{"formula": "corundum V2O3", "sg": "R-3c", "case": "neutral O vacancy, 40-atom cell", "xc": "PBEsol", "DOS within ~0.4 eV of E_F [states/eV per atom]": 0.555, "spin polarization around the Fermi energy [%]": 18.07, "net spin magnetisation per cell [μB]": 16.39, "highest spin moment of any atom [μB]": 0.873}
{"formula": "CuZr₂Sb₃", "sg": "P4̄m2", "case": "Si-for-Sb substitution (5-fold site), dopant: Si, 8.33%", "xc": "LDA", "DOS within ~0.4 eV of E_F [states/eV per atom]": 0.559}
{"formula": "molybdenum mononitride", "sg": "P6₃/mmc", "case": "O-for-N substitution, 1 out of 16", "xc": "r2SCAN", "DOS within ~0.4 eV of E_F [states/eV per atom]": 0.431}
{"formula": "A15 Zr₃Au", "sg": "Pm3̄n", "xc": "PBEsol", "DOS within ~0.4 eV of E_F [states/eV per atom]": 0.975}
{"formula": "WSiC₂", "sg": "R3m", "case": "neutral Si vacancy, 28-site supercell", "xc": "PBEsol", "DOS within ~0.4 eV of E_F [states/eV per atom]": 0.378}
{"formula": "Fe₂PtNi₉", "sg": "P3̄m1", "xc": "LAK", "DOS within ~0.4 eV of E_F [states/eV per atom]": 0.686, "spin polarization around the Fermi energy [%]": -59.20, "highest spin moment of any atom [μB]": 3.253}
{"formula": "rock-salt ThN", "sg": "Fm-3m", "case": "Cl substituting for N, 1 in 16", "xc": "r2SCAN", "DOS within ~0.4 eV of E_F [states/eV per atom]": 0.423}
{"formula": "alpha-molybdenum diboride", "sg": "P6/mmm", "xc": "LDA", "DOS within ~0.4 eV of E_F [states/eV per atom]": 0.505}
{"formula": "NaPd₃", "sg": "I4/mmm", "case": "Au-for-Pd substitution (site 1 of 2), 1 out of 24", "xc": "PBEsol", "remark": "doubtful", "DOS within ~0.4 eV of E_F [states/eV per atom]": 0.871}
{"formula": "GaAl", "sg": "R3̄m", "xc": "MS2", "DOS within ~0.4 eV of E_F [states/eV per atom]": 0.384}
{"formula": "NbMo₂S₃Se₃", "sg": "P3m1", "case": "neutral S-on-Mo antisite defect (site 1 of 2), 36-site supercell", "xc": "LDA", "remark": "doubtful", "DOS within ~0.4 eV of E_F [states/eV per atom]": 0.390}
{"formula": "InCu₃O₂", "sg": "R3̄m", "case": "Pb-for-Cu substitution, dopant: Pb, 8.33%", "xc": "r2SCAN", "DOS within ~0.4 eV of E_F [states/eV per atom]": 0.172}
{"formula": "Al₂Cd", "sg": "I4/mmm", "case": "neutral Al-on-Cd antisite defect, 27-site supercell", "xc": "PBE", "DOS within ~0.4 eV of E_F [states/eV per atom]": 0.398}
{"formula": "majindeite (Mg₂Mo₃O₈)", "case": "neutral O vacancy (next to 1 Mg and 2 Mo), 26-site supercell", "xc": "LDA", "remark": "doubtful: the average over energy may be far from the value at the Fermi level itself, and can even change the other way", "DOS within ~0.4 eV of E_F [states/eV per atom]": 0.191}
{"formula": "IrCu2Al3", "sg": "C2/m", "case": "Zn substituting for Al (14-fold site), 1 in 12", "xc": "PBEsol", "DOS within ~0.4 eV of E_F [states/eV per atom]": 0.240}
{"formula": "YAlSi", "sg": "Cmcm", "case": "neutral Al-on-Y antisite defect, 36-site supercell", "xc": "r2SCAN", "DOS within ~0.4 eV of E_F [states/eV per atom]": 0.315}
{"formula": "Mg₁₄AlBi", "sg": "P6̄m2", "case": "neutral Al interstitial, 32-site supercell", "xc": "PBE", "DOS within ~0.4 eV of E_F [states/eV per atom]": 0.405}
{"formula": "Cu3S4", "sg": "Fd-3m", "xc": "r2SCAN", "DOS within ~0.4 eV of E_F [states/eV per atom]": 0.785}
{"formula": "In2SbAsSeTe5", "sg": "Pm", "xc": "PBE+D3(BJ)", "remark": "doubtful", "DOS within ~0.4 eV of E_F [states/eV per atom]": 0.257}
{"formula": "Mo₂V₂SeTe₇", "sg": "P3m1", "case": "Fe-for-Mo substitution (site 1 of 2), dopant: Fe, 16.7%", "xc": "rVV10", "DOS within ~0.4 eV of E_F [states/eV per atom]": 0.456, "spin polarization around the Fermi energy [%]": 0.70, "net spin magnetisation per cell [μB]": 6.963, "highest spin moment of any atom [μB]": 1.458}
{"formula": "Ni₃RuSi₈", "sg": "Pm3̄m", "case": "neutral Ni vacancy, 24-site supercell", "xc": "PBE", "DOS within ~0.4 eV of E_F [states/eV per atom]": 0.261}
{"formula": "Pt2TeSe3", "sg": "P2/m", "xc": "PBE+D3(BJ)", "DOS within ~0.4 eV of E_F [states/eV per atom]": 0.293}
{"formula": "In₅PSb₄", "sg": "R3m", "case": "Si-for-Sb substitution (site 4 of 4), 1 out of 12", "xc": "r2SCAN", "remark": "doubtful", "DOS within ~0.4 eV of E_F [states/eV per atom]": 0.131}
{"formula": "GeSi₇", "sg": "R3", "case": "biaxial ε_∥ = -1.5% in (0001) ∥ {111}_cubic", "xc": "rSCAN", "DOS within ~0.4 eV of E_F [states/eV per atom]": 0.098}